Task: estimate the r2SCAN meta-GGA result for Os replacing Au at the coherent twin interface with (111) twin plane in Au (gold) (Fm-3m) (remark: this method missed its lab check).
Answer: Δγ per 1% of sites (dilute random solution estimate) 3.3 mJ/m²